Relaxed structures from a DFT study of the aqueous equilibrium [Ce(H2O)8]³⁺ + C5H7NO4²⁻ ⇌ [Ce(C5H7NO4)(H2O)5]⁺ + 3 H2O; ligand, in any protonation state: L-glutamate

They can include metastable forms and fragments. Learned potentials proposed many of the starting structures.

A dissolved species (5 C, 1 Ce, 17 H, 1 N and 9 O atoms, charge +1, doublet), relaxed in B3LYP-D4 in a continuum of water:
33
pbc="F F F"
Ce -1.357 1.462 0.026
N 2.381 -2.28 -0.745
C 0.983 -2.261 -1.276
C 0.017 -3.02 -0.362
C 0.089 -2.699 1.149
C 0.197 -1.206 1.412
O -0.861 -0.519 1.55
O 1.359 -0.699 1.399
C 0.617 -0.79 -1.583
O -0.59 -0.446 -1.431
O 1.538 -0.04 -1.98
H 2.41 -1.767 0.162
H 3.023 -1.808 -1.394
H 1.013 -2.769 -2.253
H -0.994 -2.822 -0.744
H 0.198 -4.098 -0.488
H -0.81 -3.103 1.633
H 0.967 -3.192 1.592
O -1.379 4.062 0.249
O -2.558 1.924 2.289
O 0.247 2.377 -1.826
O -3.332 1.597 -0.916
O 0.923 1.95 1.267
H 1.579 2.391 0.706
H 0.824 3.103 -1.545
H -2.017 1.843 3.09
H -0.605 4.432 0.704
H -4.237 1.686 -1.236
H 2.719 -3.24 -0.597
H 1.236 1.009 1.367
H -2.995 2.788 2.363
H 0.84 1.599 -1.984
H -1.424 4.537 -0.597

A dissolved species (5 C, 1 Ce, 15 H, 1 N and 8 O atoms, charge +1, doublet), relaxed in B3LYP-D4 in a continuum of water:
30
pbc="F F F"
Ce 2.217 0.734 0.33
N -1.807 -0.764 -1.727
C -2.276 -0.084 -0.477
C -2.533 -1.136 0.625
C -1.338 -1.481 1.53
C -0.009 -1.697 0.819
O 0.019 -2.329 -0.275
O 1.031 -1.182 1.343
C -1.255 0.986 -0.056
O -0.149 1.008 -0.672
O -1.573 1.727 0.901
H -1.462 -0.091 -2.421
H -2.572 -1.301 -2.154
H -3.217 0.42 -0.731
H -2.929 -2.039 0.135
H -3.341 -0.759 1.267
H -1.19 -0.698 2.286
H -1.569 -2.41 2.077
O 4.14 0.709 1.357
O 0.879 2.114 2.026
O 2.257 -1.202 -1.389
O 2.622 2.533 -1.462
H -1.038 -1.429 -1.497
H 4.978 0.696 1.833
H 1.143 3.04 2.144
H -0.055 2.132 1.686
H 1.473 -1.749 -1.12
H 2.098 -0.944 -2.31
H 1.967 2.607 -2.174
H 3.489 2.588 -1.897

A dissolved species (5 C, 1 Ce, 17 H, 1 N and 9 O atoms, charge +1, doublet), relaxed in B3LYP-D4 in a continuum of water:
33
pbc="F F F"
Ce -1.348 1.506 0.095
N 2.242 -2.362 -0.841
C 0.819 -2.309 -1.298
C -0.118 -3.032 -0.327
C 0.037 -2.695 1.175
C 0.203 -1.203 1.413
O -0.822 -0.481 1.603
O 1.379 -0.735 1.328
C 0.477 -0.831 -1.599
O -0.708 -0.451 -1.379
O 1.393 -0.111 -2.062
H 2.332 -1.842 0.058
H 2.862 -1.914 -1.528
H 0.784 -2.825 -2.269
H -1.141 -2.813 -0.661
H 0.03 -4.116 -0.448
H -0.849 -3.066 1.707
H 0.921 -3.208 1.581
O -1.288 4.116 0.221
O -2.107 2.175 2.489
O 0.122 2.316 -1.902
O -3.395 1.656 -0.672
O 1.063 1.919 1.138
H 1.687 2.297 0.501
H 0.718 3.056 -1.712
H -1.527 1.863 3.202
H -0.495 4.48 0.647
H -4.317 1.754 -0.932
H 2.561 -3.33 -0.702
H 1.329 0.964 1.247
H -2.208 3.129 2.639
H 0.704 1.53 -2.072
H -1.339 4.562 -0.639

A dissolved species (5 C, 1 Ce, 17 H, 1 N and 9 O atoms, charge +1, doublet), relaxed in B3LYP-D4 in a continuum of water:
33
pbc="F F F"
Ce 0.588 0.627 1.841
N -1.564 -0.709 -3.509
C -1.015 -1.122 -2.18
C 0.396 -1.699 -2.394
C 1.005 -2.383 -1.168
C 1.377 -1.45 -0.029
O 1.842 -0.298 -0.281
O 1.168 -1.816 1.168
C -1.031 0.101 -1.246
O -1.103 -0.136 -0.009
O -0.923 1.235 -1.774
H -1.029 0.083 -3.895
H -1.525 -1.484 -4.186
H -1.686 -1.894 -1.782
H 0.319 -2.449 -3.197
H 1.06 -0.9 -2.759
H 1.938 -2.882 -1.482
H 0.338 -3.166 -0.781
O 1.398 0.336 3.923
O 2.786 2.043 1.905
O -1.286 -0.919 2.853
O -1.216 2.244 2.842
O 0.442 2.623 0.104
H -2.545 -0.407 -3.439
H 1.026 -0.322 4.528
H 2.827 2.831 1.34
H 3.094 2.333 2.778
H -1.909 -1.146 2.144
H -1.826 -0.486 3.533
H -0.857 3.103 3.119
H -1.925 2.462 2.214
H -0.034 3.397 0.44
H -0.127 2.252 -0.621

A dissolved species (5 C, 1 Ce, 17 H, 1 N and 9 O atoms, charge +1, doublet), relaxed in B3LYP-D4 in a continuum of water:
33
pbc="F F F"
Ce 0.065 -0.763 0.853
N 1.24 0.997 -0.771
C 0.563 2.303 -0.868
C -0.312 2.408 -2.13
C -1.583 1.538 -2.173
C -1.288 0.055 -2.014
O -1.583 -0.485 -0.887
O -0.721 -0.574 -2.939
C -0.24 2.567 0.421
O -0.364 1.591 1.241
O -0.722 3.701 0.598
H 2.11 1.105 -0.244
H 1.521 0.671 -1.698
H 1.305 3.117 -0.936
H -0.617 3.459 -2.24
H 0.328 2.175 -2.997
H -2.285 1.852 -1.388
H -2.068 1.696 -3.149
O 1.006 -2.003 -1.266
O 2.61 -1.018 1.276
O 0.233 -3.259 1.601
O -2.231 -1.168 2.007
O 0.471 -0.505 3.416
H 2.854 -1.339 2.159
H -2.954 -1.443 1.421
H -0.052 0.198 3.833
H 0.427 -1.685 -2.001
H 0.884 -3.815 1.144
H -2.267 -1.775 2.763
H -0.595 -3.765 1.578
H 3.094 -1.582 0.652
H 0.859 -2.96 -1.216
H 0.312 -1.295 3.957

A dissolved species (5 C, 1 Ce, 15 H, 1 N and 8 O atoms, charge +1, doublet), relaxed in B3LYP-D4 in a continuum of water:
30
pbc="F F F"
Ce -0.412 0.079 1.329
N -0.807 -0.244 -1.279
C 0.001 -1.321 -1.883
C 1.26 -0.781 -2.588
C 2.385 -0.217 -1.698
C 1.917 0.917 -0.803
O 1.725 0.638 0.438
O 1.671 2.046 -1.286
C 0.342 -2.38 -0.815
O 0.098 -2.075 0.408
O 0.831 -3.461 -1.183
H -0.774 0.597 -1.86
H -1.79 -0.527 -1.263
H -0.582 -1.848 -2.656
H 0.931 -0.01 -3.305
H 1.684 -1.601 -3.186
H 3.18 0.161 -2.359
H 2.81 -1.015 -1.073
O 0.748 1.08 3.401
O -0.531 2.501 0.381
O -2.926 0.612 1.1
O -1.483 -1.119 3.373
H 0.225 2.565 -0.253
H -2.048 -1.882 3.172
H 0.233 1.225 4.211
H -3.46 0.6 1.91
H -3.19 1.416 0.624
H -2.003 -0.571 3.983
H 1.287 1.879 3.286
H -1.323 2.737 -0.127

A dissolved species (5 C, 1 Ce, 17 H, 1 N and 9 O atoms, charge +1, doublet), relaxed in B3LYP-D4 in a continuum of water:
33
pbc="F F F"
Ce -1.259 0.624 1.365
N 2.244 0.696 -0.576
C 1.524 0.723 -1.886
C 1.589 -0.645 -2.582
C 1.331 -1.888 -1.699
C 0.076 -1.761 -0.847
O 0.201 -1.103 0.246
O -1.013 -2.234 -1.249
C 0.1 1.282 -1.669
O -0.149 1.798 -0.533
O -0.706 1.201 -2.614
H 1.74 0.058 0.074
H 2.269 1.627 -0.145
H 2.043 1.46 -2.517
H 2.586 -0.756 -3.034
H 0.867 -0.611 -3.41
H 2.189 -2.054 -1.03
H 1.245 -2.762 -2.359
O -2.632 -0.064 -0.766
O 0.825 1.781 2.435
O -1.014 -0.12 3.86
O -2.641 2.292 1.744
O -2.865 -1.395 1.887
H 3.213 0.369 -0.687
H -2.23 -0.946 -0.958
H -2.296 0.5 -1.49
H 1.527 1.185 2.741
H 1.27 2.424 1.86
H -0.866 -1.065 4.021
H -0.322 0.336 4.365
H -3.28 3.01 1.674
H -2.948 -2.008 1.139
H -2.619 -1.952 2.643

A dissolved species (5 C, 1 Ce, 19 H, 1 N and 10 O atoms, charge +1, doublet), relaxed in B3LYP-D4 in a continuum of water:
36
pbc="F F F"
Ce 0.087 -1.214 -0.882
N 1.617 2.833 0.779
C 1.094 2.106 1.932
C -0.358 2.479 2.343
C -1.45 2.329 1.267
C -1.822 0.886 0.957
O -1.549 0.434 -0.212
O -2.345 0.18 1.852
C 1.246 0.59 1.754
O 1.428 0.135 0.574
O 1.139 -0.143 2.764
H 1.127 2.556 -0.072
H 1.452 3.833 0.902
H 1.719 2.359 2.804
H -0.333 3.538 2.646
H -0.636 1.905 3.241
H -2.359 2.825 1.642
H -1.154 2.838 0.339
O -0.465 -1.905 -3.335
O 1.234 -3.472 -0.343
O -0.588 -1.947 1.536
O 2.401 -1.411 -2.092
O -1.999 -2.785 -0.938
O 0.554 0.938 -2.327
H 0.045 -1.448 -4.023
H -1.392 -1.828 -3.612
H 0.673 -4.114 0.121
H 1.63 -3.961 -1.081
H -1.376 -1.382 1.717
H 0.109 -1.531 2.095
H 2.609 -0.622 -2.618
H 2.505 -2.158 -2.702
H -2.626 -2.63 -1.663
H -2.53 -2.736 -0.128
H 0.007 1.66 -1.977
H 0.306 0.865 -3.262

A dissolved species (5 C, 1 Ce, 17 H, 1 N and 9 O atoms, charge +1, doublet), relaxed in B3LYP-D4 in a continuum of water:
33
pbc="F F F"
Ce -0.11 1.49 1.135
N -0.607 -1.386 -2.229
C -1.138 -2.304 -1.167
C -0.03 -3.27 -0.699
C 0.866 -2.757 0.441
C 1.412 -1.35 0.243
O 1.367 -0.544 1.223
O 1.843 -1.02 -0.9
C -1.744 -1.489 -0.008
O -2.435 -2.11 0.816
O -1.47 -0.247 0.024
H -0.489 -1.894 -3.114
H 0.326 -1.016 -1.956
H -1.949 -2.877 -1.637
H -0.515 -4.196 -0.359
H 0.572 -3.544 -1.58
H 0.326 -2.785 1.398
H 1.73 -3.435 0.541
O -1.18 1.542 3.047
O -1.912 2.606 -0.395
O 2.116 2.099 2.378
O 0.232 4.103 1.161
O 1.458 1.666 -0.991
H -1.239 -0.594 -2.399
H -1.62 1.545 3.904
H -2.3 1.976 -1.023
H -1.638 3.369 -0.928
H 2.292 3.053 2.421
H 2.918 1.708 1.997
H 0.785 4.448 0.441
H -0.593 4.612 1.109
H 1.725 0.713 -1.08
H 1.002 1.889 -1.816

A dissolved species (5 C, 1 Ce, 19 H, 1 N and 10 O atoms, charge +1, doublet), relaxed in B3LYP-D4 in a continuum of water:
36
pbc="F F F"
Ce 0.541 0.735 -0.566
N 0.705 -1.286 1.173
C -0.154 -2.456 0.911
C -1.429 -2.454 1.775
C -2.504 -1.405 1.43
C -1.965 0.013 1.49
O -1.707 0.593 0.378
O -1.727 0.543 2.604
C -0.484 -2.537 -0.592
O -0.205 -1.518 -1.308
O -1.009 -3.582 -1.025
H 1.679 -1.536 0.991
H 0.67 -1.033 2.163
H 0.384 -3.387 1.156
H -1.89 -3.449 1.693
H -1.12 -2.337 2.826
H -3.322 -1.504 2.158
H -2.912 -1.595 0.427
O 2.116 -0.386 -2.373
O -0.638 3.094 -0.548
O -0.679 1.042 -2.864
O 0.663 1.715 1.893
O 2.009 2.549 -1.831
O 2.987 0.599 0.388
H 2.322 0.126 -3.17
H -0.208 1.454 2.288
H -1.001 0.19 -3.197
H 1.674 2.74 -2.722
H -1.525 2.915 -0.197
H 3.657 1.014 -0.178
H -0.782 3.526 -1.404
H -1.465 1.609 -2.818
H 1.594 -1.146 -2.68
H 3.049 1.06 1.239
H 0.656 2.684 1.874
H 2.021 3.41 -1.382

A dissolved species (5 C, 1 Ce, 17 H, 1 N and 9 O atoms, charge +1, doublet), relaxed in B3LYP-D4 in a continuum of water:
33
pbc="F F F"
Ce 0.548 0.652 -0.74
N 0.584 -1.057 1.308
C -0.277 -2.243 1.133
C -1.616 -2.104 1.881
C -2.621 -1.073 1.334
C -2.036 0.327 1.249
O -1.71 0.752 0.083
O -1.832 0.989 2.294
C -0.473 -2.531 -0.369
O -0.04 -1.651 -1.195
O -1.032 -3.592 -0.703
H 1.564 -1.339 1.241
H 0.473 -0.673 2.249
H 0.216 -3.138 1.547
H -2.106 -3.089 1.877
H -1.384 -1.875 2.934
H -3.489 -1.053 2.01
H -2.97 -1.376 0.337
O 1.898 0.139 -2.911
O -0.973 1.356 -2.741
O 0.642 2.026 1.502
O 1.335 3.058 -1.409
O 3.023 0.401 -0.039
H 2.213 0.897 -3.429
H -0.24 1.855 1.913
H -1.823 1.733 -2.465
H 2.17 3.351 -1.009
H 3.685 0.605 -0.719
H -0.596 2.001 -3.36
H 1.444 -0.434 -3.55
H 3.304 0.89 0.752
H 0.679 2.984 1.355
H 1.441 3.212 -2.361

A dissolved species (5 C, 1 Ce, 19 H, 1 N and 10 O atoms, charge +1, doublet), relaxed in B3LYP-D4 in a continuum of water:
36
pbc="F F F"
Ce 1.448 -1.04 -0.404
N -2.584 0.246 -0.569
C -2.044 1.639 -0.568
C -2.203 2.296 0.811
C -1.85 1.435 2.044
C -0.511 0.716 1.95
O 0.466 1.107 2.635
O -0.457 -0.273 1.142
C -0.6 1.601 -1.11
O -0.223 0.535 -1.678
O 0.104 2.625 -0.955
H -3.557 0.215 -0.242
H -1.981 -0.328 0.061
H -2.632 2.213 -1.3
H -1.59 3.207 0.797
H -3.249 2.619 0.92
H -1.861 2.083 2.93
H -2.625 0.665 2.189
O 3.193 -2.454 -0.611
O 2.572 -0.337 1.843
O 2.507 1.342 -0.636
O 0.807 -3.02 1.225
O -0.369 -2.545 -1.532
O 2.069 -0.802 -2.948
H -2.545 -0.168 -1.508
H 3.851 -2.38 -1.316
H 1.836 0.204 2.253
H 2.722 -1.078 2.448
H 1.74 1.95 -0.787
H 2.919 1.64 0.19
H 0.353 -2.693 2.019
H 1.567 -3.523 1.558
H -0.6 -2.298 -2.442
H -0.178 -3.496 -1.566
H 1.37 -0.282 -3.378
H 2.136 -1.621 -3.464

A dissolved species (5 C, 1 Ce, 17 H, 1 N and 9 O atoms, charge +1, doublet), relaxed in B3LYP-D4 in a continuum of water:
33
pbc="F F F"
Ce 0.514 -1.853 -0.347
N -1.497 1.13 1.348
C -1.267 1.994 0.15
C -0.202 3.064 0.434
C 1.077 2.599 1.167
C 1.69 1.35 0.552
O 1.15 0.237 0.886
O 2.629 1.445 -0.273
C -0.99 1.099 -1.08
O -1.22 -0.146 -0.944
O -0.586 1.65 -2.118
H -0.634 0.581 1.541
H -1.735 1.69 2.177
H -2.22 2.501 -0.059
H 0.058 3.512 -0.535
H -0.663 3.86 1.038
H 1.804 3.422 1.14
H 0.846 2.387 2.222
O -1.536 -3.474 -0.322
O 0.234 -2.939 -2.707
O 1.798 -0.401 -2.074
O 2.283 -3.05 0.166
O -0.378 -2.134 2.112
H -2.26 0.462 1.184
H -2.096 -3.443 0.47
H -2.15 -3.41 -1.071
H 0.66 -2.432 -3.416
H -0.674 -3.092 -3.015
H 2.272 0.252 -1.495
H 1.118 0.138 -2.518
H 3.099 -3.523 0.366
H 0.162 -1.659 2.763
H -1.284 -1.82 2.261

A dissolved species (5 C, 1 Ce, 21 H, 1 N and 11 O atoms, charge +1, doublet), relaxed in B3LYP-D4 in a continuum of water:
39
pbc="F F F"
Ce -1.11 0.597 0.027
N 0.924 -0.506 -1.338
C 1.319 -1.879 -0.958
C 2.726 -1.956 -0.337
C 2.93 -1.161 0.958
C 3.056 0.351 0.776
O 3.754 0.797 -0.162
O 2.442 1.103 1.612
C 0.274 -2.513 -0.019
O -0.644 -1.757 0.443
O 0.376 -3.728 0.243
H 0.473 -0.526 -2.255
H 1.744 0.091 -1.454
H 1.337 -2.522 -1.853
H 2.933 -3.017 -0.139
H 3.458 -1.63 -1.092
H 2.139 -1.381 1.69
H 3.88 -1.486 1.417
O -2.058 2.52 1.59
O 0.683 2.476 0.138
O -2.86 -0.501 1.647
O -3.524 1.403 -0.692
O 0.001 0.436 2.35
O -2.237 -0.899 -1.844
O -0.961 1.987 -2.202
H -1.443 2.702 2.319
H -2.191 3.377 1.154
H 0.348 3.269 0.582
H 1.424 2.14 0.707
H -2.662 -1.451 1.632
H -3.783 -0.425 1.355
H -4.054 0.68 -1.064
H -4.051 1.748 0.046
H -0.057 -0.471 2.684
H 0.975 0.602 2.187
H -1.832 -1.77 -1.977
H -2.355 -0.532 -2.734
H -0.058 2.257 -2.432
H -1.317 1.576 -3.006

A dissolved species (5 C, 1 Ce, 19 H, 1 N and 10 O atoms, charge +1, doublet), relaxed in B3LYP-D4 in a continuum of water:
36
pbc="F F F"
Ce -0.096 -0.996 0.678
N 1.19 1.283 0.166
C 0.363 2.505 0.188
C 0.059 3.047 -1.22
C -0.64 2.072 -2.174
C 0.261 1.005 -2.795
O -0.245 -0.158 -2.986
O 1.434 1.3 -3.114
C -0.942 2.255 0.968
O -1.236 1.04 1.247
O -1.646 3.232 1.281
H 1.806 1.276 0.982
H 1.811 1.28 -0.645
H 0.886 3.311 0.73
H -0.569 3.941 -1.093
H 1.003 3.391 -1.671
H -1.505 1.591 -1.694
H -1.041 2.647 -3.027
O -1.855 -1.12 -1.152
O 1.249 -1.755 -1.425
O 2.434 -1.316 1.262
O 0.189 -3.506 1.278
O -2.301 -1.915 1.739
O 0.271 -0.741 3.223
H -1.37 -0.734 -1.943
H 2.63 -1.821 2.067
H -2.244 -2.038 2.7
H -0.479 -0.368 3.713
H 0.789 -1.287 -2.171
H 0.953 -3.975 0.908
H -3.067 -1.334 1.605
H -2.132 -2.012 -1.411
H -0.571 -4.093 1.136
H 2.913 -1.769 0.55
H 1.168 -2.702 -1.614
H 0.53 -1.537 3.715

A dissolved species (5 C, 1 Ce, 15 H, 1 N and 8 O atoms, charge +1, doublet), relaxed in B3LYP-D4 in a continuum of water:
30
pbc="F F F"
Ce 1.332 -0.263 -0.229
N -1.039 -0.614 0.918
C -2.161 -0.754 -0.03
C -2.928 0.568 -0.22
C -2.202 1.7 -0.972
C -0.891 2.1 -0.316
O 0.193 1.712 -0.893
O -0.89 2.723 0.769
C -1.644 -1.319 -1.367
O -0.372 -1.345 -1.535
O -2.471 -1.713 -2.207
H -1.288 0.025 1.676
H -0.863 -1.516 1.368
H -2.893 -1.486 0.349
H -3.855 0.34 -0.766
H -3.232 0.92 0.78
H -2.867 2.577 -0.985
H -2.008 1.402 -2.012
O 1.968 -1.833 1.703
O 3.532 0.997 -0.756
O 1.305 1.317 1.834
O 2.737 -1.946 -1.581
H 1.87 -1.494 2.608
H 2.846 -2.245 1.672
H 3.797 1.717 -0.161
H 4.339 0.48 -0.914
H 0.575 1.957 1.648
H 1.098 0.924 2.696
H 3.661 -2.109 -1.334
H 2.352 -2.823 -1.741

A dissolved species (5 C, 1 Ce, 19 H, 1 N and 10 O atoms, charge +1, doublet), relaxed in B3LYP-D4 in a continuum of water:
36
pbc="F F F"
Ce -0.457 -1.765 0.064
N -0.056 2.881 1.108
C -0.309 2.871 -0.368
C 1.031 3.001 -1.127
C 1.752 1.681 -1.446
C 1.876 0.686 -0.297
O 1.735 -0.545 -0.561
O 2.079 1.121 0.877
C -1.074 1.598 -0.761
O -1.161 0.681 0.106
O -1.508 1.541 -1.934
H 0.213 3.822 1.421
H 0.73 2.232 1.33
H -0.944 3.74 -0.585
H 0.83 3.513 -2.078
H 1.68 3.675 -0.547
H 1.26 1.167 -2.282
H 2.777 1.913 -1.783
O -2.356 -1.442 1.863
O 0.611 -3.502 1.735
O -1.131 -1.112 -2.366
O 0.698 -0.748 2.306
O -1.886 -3.469 -0.325
O 1.033 -3.337 -1.436
H -0.886 2.593 1.641
H -2.228 -0.738 2.518
H -2.578 -2.232 2.379
H 0.826 -2.942 2.501
H 0.03 -4.201 2.073
H -1.907 -1.597 -2.685
H -1.397 -0.157 -2.337
H 1.288 -0.047 1.927
H 0.066 -0.275 2.869
H -2.651 -3.69 0.223
H 1.478 -2.866 -2.159
H 0.537 -4.051 -1.867

A dissolved species with 12 outer waters (5 C, 1 Ce, 43 H, 1 N and 22 O atoms, charge +1, doublet), relaxed in B3LYP-D4 in a continuum of water:
72
pbc="F F F"
Ce 0.12 -0.481 0.123
N 0.474 -2.251 2.121
C -0.245 -3.531 2.04
C -1.501 -3.548 2.928
C -2.678 -2.663 2.477
C -2.306 -1.199 2.338
O -2.111 -0.752 1.15
O -2.166 -0.485 3.361
C -0.58 -3.849 0.573
O -0.417 -2.905 -0.278
O -0.995 -4.987 0.286
H 1.465 -2.405 1.935
H 0.429 -1.876 3.071
H 0.396 -4.357 2.39
H -1.862 -4.585 2.986
H -1.192 -3.266 3.948
H -3.476 -2.749 3.23
H -3.073 -3.022 1.516
O 1.607 -1.518 -1.798
O -1.147 1.856 -0.233
O -1.297 -0.462 -2.066
O 0.302 0.72 2.438
O 1.601 1.438 -0.987
O 2.612 -0.597 1.087
H 1.998 -0.949 -2.511
H -0.491 0.434 2.937
H -1.406 -1.362 -2.46
H 1.145 1.62 -1.845
H -2.113 1.774 -0.06
H 3.28 -0.178 0.495
H -1.067 2.18 -1.143
H -2.169 -0.006 -2.119
H 1.049 -2.161 -2.264
H 2.623 -0.082 1.908
H 0.189 1.696 2.32
H 1.698 2.302 -0.52
O -1.426 -3.082 -2.758
H -0.756 -3.409 -3.378
H -1.025 -3.187 -1.854
O 0.219 1.457 -3.338
H -0.461 2.165 -3.432
H -0.297 0.693 -2.984
O 2.535 0.029 -3.836
H 1.796 0.676 -3.828
H 3.32 0.544 -3.592
O -3.752 1.343 0.517
H -3.621 1.851 1.35
H -3.322 0.481 0.726
O 2.2 3.753 0.419
H 2.266 4.561 -0.111
H 3.134 3.503 0.644
O 4.169 0.706 -0.747
H 3.278 0.975 -1.088
H 4.624 0.25 -1.47
O -2.831 2.243 3.007
H -2.558 1.31 3.163
H -2 2.709 2.812
O -0.148 3.349 1.825
H -0.569 2.959 1.024
H 0.734 3.626 1.491
O 3.316 -3.106 -0.215
H 2.76 -2.615 -0.858
H 3.321 -2.502 0.546
O 4.696 2.802 0.952
H 5.433 3.37 0.68
H 4.683 2.061 0.302
O -1.993 3.115 -3.358
H -2.62 2.47 -2.955
H -2.007 3.885 -2.77
O -3.574 1.109 -2.245
H -3.839 1.288 -1.316
H -4.379 0.823 -2.703

A dissolved species with 12 outer waters (5 C, 1 Ce, 43 H, 1 N and 22 O atoms, charge +1, doublet), relaxed in B3LYP-D4 in a continuum of water:
72
pbc="F F F"
Ce 0.329 0.369 -0.642
N 0.707 -1.494 1.244
C -0.022 -2.768 1.111
C -1.247 -2.855 2.041
C -2.498 -2.041 1.649
C -2.204 -0.572 1.443
O -1.923 -0.18 0.266
O -2.195 0.22 2.429
C -0.396 -3.002 -0.358
O -0.148 -2.065 -1.181
O -0.93 -4.089 -0.675
H 1.699 -1.658 1.064
H 0.661 -1.162 2.209
H 0.633 -3.611 1.391
H -1.55 -3.91 2.099
H -0.917 -2.569 3.052
H -3.243 -2.153 2.449
H -2.925 -2.442 0.718
O 2.095 -0.689 -2.328
O -1.108 2.588 -0.665
O -0.999 0.297 -2.94
O 0.184 1.462 1.797
O 1.438 2.308 -2.145
O 2.742 0.721 0.379
H 2.629 -0.054 -2.865
H -0.697 1.196 2.146
H -0.581 -0.382 -3.508
H 0.735 2.809 -2.606
H -1.934 2.582 -0.12
H 3.304 -0.041 0.101
H -1.331 2.885 -1.572
H -1.882 -0.102 -2.698
H 1.61 -1.245 -2.978
H 2.753 0.7 1.364
H 0.179 2.442 1.715
H 1.888 2.922 -1.512
O -1.476 -0.66 4.92
H -1.792 -0.351 4.035
H -1.66 0.075 5.523
O -3.171 2.559 1.127
H -2.852 1.822 1.694
H -3.139 3.345 1.693
O 0.237 -2.08 -3.804
H 0.219 -2.882 -4.346
H -0.042 -2.336 -2.888
O 3.355 1.271 -3.757
H 4.233 1.521 -3.43
H 2.718 1.821 -3.238
O -2.804 -3.559 -2.605
H -3.568 -4.116 -2.395
H -2.11 -3.819 -1.948
O -3.249 -0.876 -2.035
H -2.874 -0.753 -1.133
H -3.127 -1.835 -2.233
O 2.828 3.506 -0.143
H 2.956 2.571 0.125
H 2.057 3.813 0.381
O 0.379 4.087 1.04
H -0.042 4.884 1.395
H -0.2 3.763 0.308
O 1.254 -1.308 4.785
H 0.306 -1.051 4.821
H 1.683 -0.607 4.251
O 2.379 0.712 3.134
H 2.784 1.443 3.625
H 1.512 1.06 2.8
O -0.991 2.969 -3.374
H -1.092 1.991 -3.463
H -1.433 3.373 -4.135
O 3.854 -1.63 -0.487
H 3.263 -1.467 -1.262
H 4.749 -1.676 -0.853

A dissolved species with 12 outer waters (5 C, 1 Ce, 41 H, 1 N and 21 O atoms, charge +1, doublet), relaxed in B3LYP-D4 in a continuum of water:
69
pbc="F F F"
Ce -0.128 0.479 0.293
N 1.09 1.871 -1.616
C 0.396 3.1 -2.038
C -0.397 2.909 -3.344
C -1.668 2.043 -3.265
C -1.401 0.626 -2.796
O -1.717 0.336 -1.586
O -0.85 -0.196 -3.569
C -0.502 3.617 -0.898
O -0.702 2.831 0.092
O -0.99 4.759 -0.998
H 1.929 2.146 -1.09
H 1.426 1.356 -2.432
H 1.127 3.902 -2.234
H -0.693 3.904 -3.707
H 0.292 2.493 -4.097
H -2.403 2.509 -2.594
H -2.107 1.993 -4.273
O 0.86 -1.195 -1.514
O 2.336 0.271 1.015
O 0.031 -1.792 1.548
O -2.449 0.068 1.452
O 0.173 1.483 2.698
H 2.467 -0.373 1.728
H -3.285 -0.095 0.936
H -0.706 1.812 3.011
H 0.382 -0.98 -2.343
H 0.861 -2.267 1.289
H -2.361 -0.701 2.038
H -0.712 -2.4 1.313
H 2.892 -0.049 0.26
H 0.655 -2.149 -1.336
H 0.425 0.742 3.299
O 3.312 3.249 -0.032
H 3.962 2.556 0.155
H 2.816 3.359 0.815
O 0.832 -0.867 3.963
H 0.4 -1.31 3.189
H 0.34 -1.152 4.747
O -1.362 -2.98 -3.471
H -0.686 -3.34 -2.872
H -1.143 -2.024 -3.539
O 0.358 -3.848 -1.034
H -0.437 -3.853 -0.453
H 1.103 -3.955 -0.417
O 2.417 -3.018 0.972
H 2.818 -2.734 1.832
H 2.849 -2.46 0.306
O -3.013 -2.052 -1.405
H -2.661 -2.541 -2.181
H -2.491 -1.211 -1.424
O 3.249 -2.113 3.424
H 2.449 -1.625 3.73
H 3.971 -1.467 3.449
O -1.869 -3.444 0.573
H -2.4 -2.946 -0.109
H -2.472 -4.064 1.008
O 1.854 3.622 2.277
H 1.285 2.842 2.482
H 2.409 3.746 3.061
O 3.491 -0.539 -1.298
H 4.087 -1.299 -1.369
H 2.593 -0.876 -1.537
O -2.408 2.239 3.168
H -2.807 2.018 4.023
H -2.617 1.478 2.579
O -4.716 -0.438 0.065
H -5.392 -0.859 0.617
H -4.392 -1.145 -0.532

A dissolved species with 12 outer waters (5 C, 1 Ce, 41 H, 1 N and 21 O atoms, charge +1, doublet), relaxed in B3LYP-D4 in a continuum of water:
69
pbc="F F F"
Ce -0.004 -0.077 0.119
N 1.371 1.232 -1.789
C 1.227 2.695 -1.773
C 0.173 3.182 -2.783
C -1.28 2.754 -2.513
C -1.512 1.258 -2.662
O -1.639 0.564 -1.592
O -1.56 0.76 -3.812
C 0.875 3.162 -0.353
O 0.429 2.293 0.462
O 1.023 4.374 -0.071
H 2.305 0.973 -1.466
H 1.299 0.873 -2.742
H 2.176 3.189 -2.042
H 0.21 4.281 -2.799
H 0.482 2.842 -3.786
H -1.595 3.073 -1.51
H -1.922 3.263 -3.248
O 0.612 -1.732 -1.805
O 2.425 -0.678 0.499
O -0.226 -2.498 1.13
O -2.313 0.012 1.169
O 0.426 0.404 2.698
H 2.857 -0.337 1.316
H -2.587 0.924 1.439
H -0.004 1.227 3.04
H -0.063 -1.859 -2.521
H 0.424 -3.095 0.693
H -2.622 -0.602 1.876
H -1.12 -2.865 0.905
H 3.003 -1.377 0.117
H 0.806 -2.621 -1.435
H 0.1 -0.347 3.245
O 1.512 -3.95 -0.408
H 2.454 -3.668 -0.491
H 1.479 -4.89 -0.638
O -3.15 -1.926 2.945
H -2.287 -2.035 3.397
H -3.104 -2.536 2.177
O -1.239 -1.901 -3.78
H -0.953 -2.217 -4.65
H -1.39 -0.918 -3.874
O -2.876 2.572 1.879
H -3.701 2.7 2.368
H -2.155 2.703 2.543
O -2.747 -3.292 0.534
H -2.917 -2.767 -0.296
H -2.93 -4.217 0.313
O -0.705 2.76 3.53
H -0.19 3.555 3.216
H -0.836 2.887 4.482
O 0.662 4.877 2.562
H 0.768 4.713 1.585
H 0.147 5.695 2.629
O -0.463 -1.971 3.764
H -0.249 -2.328 2.865
H 0.021 -2.52 4.4
O 3.068 -1.455 -3.064
H 3.052 -1.995 -3.869
H 2.148 -1.499 -2.707
O 3.869 -2.647 -0.766
H 4.81 -2.838 -0.638
H 3.769 -2.272 -1.679
O -3.112 -1.784 -1.671
H -2.641 -0.921 -1.578
H -2.668 -2.171 -2.449
O 3.146 0.522 2.85
H 2.161 0.528 2.945
H 3.467 -0.043 3.569
